DFT results

fcc platinum(111)/cubic FeNi3(111) stack; r2SCAN+rVV10; work of separation 4.62 J/m2; shortest nearest-neighbour distance across the interface 2.40 Å; ΔΦ (Pt relative to FeNi3) 0.601 eV
tetragonal InPS4(100)/trigonal silica(10-10) stack; r2SCAN+rVV10; shortest nearest-neighbour distance across the interface 1.56 Å
hexagonal SrAgP(10-12)/tetragonal germanium dioxide (100) interface; r2SCAN+rVV10 with HSE06 band edges; valence-band edge of SrAgP above that of GeO2 3.96 eV; conduction-band edge of SrAgP above that of GeO2 1.15 eV
amorphous SiO2/HfO2 with an oxide layer of 75% Y and 25% V; r2SCAN (remark: a learned potential made the glass); threshold voltage shift ΔVth -0.193 V; change in thickness on adding the layer 2.81 Å; E_form per cation w.r.t. crystalline oxide -0.155 eV